Calculated properties

Crystal; Space group; Case; Theory; Remark; Result
cubic rock salt Al0.75Sc0.25N:O (O on 6.25% of anion sites) with compensating cation vacancies on 2.08% of cation sites; -; fully relaxed, single Al35Sc12N45O3 SQS; r2SCAN+rVV10; -; volume per cation site 18.08 Å³
amorphous Al2O3 surface bearing 7.2 OH groups per nm²; -; "reaction O-H* + Ru(EtCp)2 → O-Ru(EtCp)* + EtCpH (Ru(EtCp)2 = bis(ethylcyclopentadienyl)ruthenium) at a full inhibitor layer of acetic acid (bound by AcOH + OH* → C2H3O2* + H2O; 5.4 per nm²), less one molecule per cell,, 1.11 nm² supercell"; optB88-vdW//r2SCAN+rVV10; "not checked against measurements; from a constrained structure, not a true saddle; one patch of a glass that a learned potential made; the reference layer relaxed to a lower form; the slab has a lower form"; "transition-state energy (relative to the separated reactants) 1.35 eV; activation barrier (from the adsorbed state) 2.51 eV; shift of the transition-state energy by the inhibitor (inhibited less uninhibited surface, each at its best site) 0.81 eV"
regular O atom near the interface of amorphous Al2O3 on β-Ga2O3(-201); -; 3.1 Å into the amorphous Al2O3 from interface 1, total charge +1, reaction: O-H → H on another O, sought towards the channel's middle; HISS; "one path at one site in one model; not checked against measurements"; "forward barrier 0.23 eV; reverse barrier 0.23 eV; reaction energy (final less initial state) -0.01 eV"
F-transfer step from adsorbed BF2 to the Ru(0001) surface, BF2* → BF* + F*; -; -; rev-vdW-DF2; not checked against measurements; reaction energy (each species adsorbed separately) 0.15 eV
gas-phase reaction HfCl4 + Si(OH)(OSiH3)3 → Hf(OSi(OSiH3)3)Cl3 + HCl; -; "second reactant: a molecular model of a lone silanol; surface modeled: silica"; ωB97X-D3(BJ); -; "Hf-O distance (new bond in the first product) 1.91 Å; Hf-O Mayer bond order (new bond in the first product) 1.09; Hirshfeld charge on the Hf in the first product 0.70 e; H-Cl distance (new bond in the second product) 1.28 Å; H-Cl Mayer bond order (new bond in the second product) 0.99"
gaseous butane; -; "C atom (bonded to 2 H and 2 C; one of 2 alike), isolated molecule"; HSE06 ΔSCF on r2SCAN+rVV10 geometries; -; "core-level C 1s binding energy (from the vacuum level, calibrated to one measured line) 290.51 eV; core-level C 1s binding-energy shift (relative to C bonded to 4 H in gaseous CH4) -0.33 eV"
the aqueous cleavage of the Si-N bond of Si(NHSiH3)(OSiH3)(OH)-NHSiH3 (a cluster model of silicon oxynitride) by HF with H3O⁺; -; 3 further explicit waters, etchant at 1 mol/L, its parts already together, associative path; ωB97M-V/SMD//B3LYP-D4; "this method missed its lab check; no saddle was found, so a constrained structure stands in for it"; electronic energy of the third transition state relative to the separated reactants (Si-N breaks) -67.9 kJ/mol
reactant complex (RC) for the addition reaction MoOCl3 + H2O → Mo(OH)2Cl3 in the gas phase; -; total electron spin 1/2; ωB97X-D3(BJ); -; "entropy at 298 K and 1 bar relative to the separated reactants -158.3 J/(mol K); total Hirshfeld charge on the first reactant's atoms -0.21 e; net spin population on the first reactant's atoms 0.99"
zinc-blende SiGe; -; silicon–germanium divacancy, an ordered alloy, charge -3, spin 1/2, about C1 symmetry, nucleus: Si with 3 Ge at 2.41 to 2.51 Å, 4.28 Å from the atom with the most spin; PBEsol on HSE06 geometries; "sensitive to the k-mesh; rough, as it's sensitive to the k-mesh; the isotropic part lacks core polarization"; "isotropic ²⁹Si hyperfine coupling a -55.3 MHz; axial ²⁹Si hyperfine coupling b (A∥ = a + 2b) -5.25 MHz"
Si(100)-(2×1), with one H on each dimer atom; -; "C atom (in C13H17HfO; bonded to 3 H and C; 3.8 Å above the adsorbate-free surface's top heavy atom) of the adsorbed product of the step Si-H* + Hf(MeCp)2Me(OMe) → Si-Hf(MeCp)2(OMe)* + CH4, coverage 0.85 per nm²"; r2SCAN ΔSCF on r2SCAN+rVV10 geometries; "not checked against measurements; the product may have lower forms"; "core-level C 1s binding-energy shift (relative to C bonded to 3 H and C in gaseous Hf(MeCp)2Me(OMe)) -0.30 eV; initial-state part of the C 1s shift (relative to C bonded to 3 H and C in gaseous Hf(MeCp)2Me(OMe)) 0.86 eV; final-state (screening) part of the C 1s shift (relative to C bonded to 3 H and C in gaseous Hf(MeCp)2Me(OMe)) -1.16 eV"
In-Ga-Zn oxide (amorphous, 1:3:6 metal atomic ratio); -; "O atom (bonded to 4 Zn; 3.66 Å from the defect) at an O vacancy holding one H (charge -1; as H on metal; the missing O was bonded to 2 Ga and 2 Zn; nearest metals Ga at 1.8 Å, Ga at 2.2 Å, Zn at 2.4 Å, Zn at 2.6 Å and Zn at 2.9 Å)"; DFT (r2SCAN); "not checked against measurements; a learned potential made the glass; metals trap two of the electrons, and in HSE06 such forms are almost never as stable as charge +1; without the cell's charged background, about 0.2 eV higher per unit of positive charge; with the core hole its sign may differ"; "initial-state O 1s binding-energy shift (relative to its element's mean in the defect-free film) -0.15 eV; initial-state O 1s binding-energy shift (relative to the same atom without the defect) -0.29 eV"
Cu; No. 225; Si impurity on the (111) surface, Si adatom bound to the {100}-microfaceted (A) step of unreconstructed (557), terrace width 12.4 Å, Si spacing 7.6 Å along the step; DFT-PBEsol; -; "height above the unrelaxed step edge -0.24 Å; offset from the unrelaxed step edge towards the lower terrace 1.96 Å; shortest Si-Cu distance 2.33 Å"
initially bare MgO(100), after adsorbing 2.8 HF per nm²; -; 1.41 nm² cell; r2SCAN+rVV10; "a rebuilt layer, which a real surface needn't reach; from a provisional projection"; "mean ICOHP of the intact back bonds to O before the modification (surface Mg bonded to 1 F of the added atoms) -1.39 eV; mean ICOHP of the intact back bonds to O after the modification (surface Mg bonded to 1 F of the added atoms) -1.42 eV"
monoclinic β polymorph of Ga2O3 (C2/m) with Ga-site Mo doping (site fraction 4.17%, dopant density 1.6×10²¹/cm³); -; ordered array of neutral impurities, 6 nearest-neighbor O, pure host's r2SCAN lattice, spin-orbit coupling neglected; HSE06 on r2SCAN geometries; not checked against measurements; "calculated mean energy of the second-lowest majority-spin impurity band in the gap (above the valence band edge) 2.71 eV; calculated bottom of the second-lowest majority-spin impurity band in the gap (above the valence band edge) 2.64 eV; calculated top of the second-lowest majority-spin impurity band in the gap (above the valence band edge) 2.76 eV; filling of the second-lowest majority-spin impurity band in the gap 100 %; share on Mo of the second-lowest majority-spin impurity band in the gap 78 %; share on Mo's neighbors of the second-lowest majority-spin impurity band in the gap 15 %"
an O vacancy with added S near the interface of amorphous SiO2 on amorphous InGaZnO4; -; 0.8 Å into the amorphous InGaZnO4 from interface 1; TASK; "one site in one model; shallow levels aren't counted; includes a wider rearrangement of the stack"; "stable charge with the Fermi level at the VBM of amorphous InGaZnO4 4 e; stable charge with the Fermi level at the CBM of amorphous InGaZnO4 0.00 e"
PdAsSe; No. 198; at the r2SCAN equilibrium geometry; r2SCAN + Boltzmann transport with a constant mean free path; "this method missed its lab check; the mean Hall coefficient's sign depends on the scattering that is assumed"; ordinary weak-field Hall coefficient at 295 K (negative if electron-like) 2.43 ×10⁻¹⁰ m³/C
Cl-covered InP(110) at a coverage of 12.2 Cl atoms/nm², starting from the clean surface; -; reaction HCl(g) → Cl(surface) + 1/2 H2(g), 1.47 nm² surface cell; rev-vdW-DF2//r2SCAN+rVV10; "r2SCAN+rVV10 missed its lab check on metals; a rebuilt layer, which a real surface needn't reach"; mean reaction energy (from zero up to this coverage) -0.72 eV
free-standing (101) slab of tetragonal (P42/nmc) HfO2 with 6 cation layers; -; indexed using lattice parameters 3.6, 3.6 and 5.2 Å, nothing adsorbed, 2 Dy-for-Hf substitution(s) with 1 O vacancy per 45 Å² cell, dopants at the film center; one-shot HSE06 on r2SCAN+rVV10 orbitals and geometries; "not checked against measurements; the doped film is only metastable"; solution energy (taking up bixbyite Dy2O3 and giving off monoclinic HfO2) -0.247 eV per Dy
amorphous In-Ga oxide (In:Ga = 1:1); -; "O atom (bonded to 2 In and 1 Ga; 2.56 Å from the defect) at interstitial H (charge -1; as H on metal; nearest metals Ga at 1.6 Å, Ga at 2.0 Å, Ga at 2.8 Å, In at 3.2 Å and In at 3.2 Å)"; LAK on r2SCAN geometries; "such values missed their lab check; a learned potential made the glass; usually not the lowest form at this charge"; quadrupole coupling C_Q of ¹⁷O 5.07 MHz
amorphous In-Ga-Zn oxide (In:Ga:Zn = 3:1:1); -; "H atom (neighbours In at 1.79 Å (which has 5 O), Zn at 1.85 Å (4 O); nearest O at 2.42 and 2.48 Å) at interstitial H (charge -1; as H on metal; nearest metals In at 1.8 Å, Zn at 1.9 Å, Ga at 2.7 Å, In at 2.9 Å and In at 3.3 Å)"; LAK on r2SCAN geometries; "such values missed their lab check, which had only other elements; a learned potential made the glass; usually not the lowest form at this charge"; "quadrupole coupling C_Q of ²H 0.044 MHz; field-gradient asymmetry η 0.70"
adsorbed copper cluster of 6 atoms on clean AlN(10-10); -; most favorable adsorption geometry found, cluster unreacted with the surface; r2SCAN+rVV10; "this method missed its lab check; the flat form isn't level"; "binding energy per atom against isolated adatoms (positive if bound) 0.77 eV; energy to detach one atom as an isolated adatom 1.03 eV; energy per atom relative to the bulk metal 0.87 eV; binding energy per atom against free atoms (positive if bound) 3.27 eV; energy to split into adsorbed clusters of 4 and 2 atoms 1.33 eV; energy to split into adsorbed clusters of 3 and 3 atoms 1.13 eV"
gaseous ScCp; -; name: (cyclopentadienyl)scandium; binary-encounter-Bethe (BEB) theory on Hartree-Fock orbitals with an ωB97M-V threshold; "not checked against measurements; Hartree-Fock's electronic state may differ from DFT's"; "total electron-impact ionization cross section at 50 eV 15.3 Å²; total electron-impact ionization cross section at 70 eV 15.5 Å²; total electron-impact ionization cross section at 100 eV 14.8 Å²; total electron-impact ionization cross section at 200 eV 11.4 Å²; total electron-impact ionization cross section at 500 eV 6.64 Å²; total electron-impact ionization cross section at 1000 eV 4.01 Å²"
monoclinic P21/c HfO2 with 12.5% cation-site Al doping and 3.12% of O sites vacant for charge compensation; -; coherent with the (001) plane of the polar phase at -2% biaxial strain, in its own most stable orientation, one SQS supercell (Hf28Al4O62); HSE06 on r2SCAN+rVV10 geometries; not checked against measurements; calculated band gap (counting any defect levels) 5.59 eV
CoCl2* + SiCl3* → CoCl* + SiCl4* step on the (100) surface of CoSi with mixed Co/Si termination; -; -; harmonic transition-state theory on rev-vdW-DF2; this method missed its lab check on barriers; "log10 of the forward rate constant in s⁻¹ (200 °C, per site at unit coverages) -4.7; log10 of the forward rate constant in s⁻¹ (300 °C, per site at unit coverages) -1.5; log10 of the forward rate constant in s⁻¹ (400 °C, per site at unit coverages) 0.9"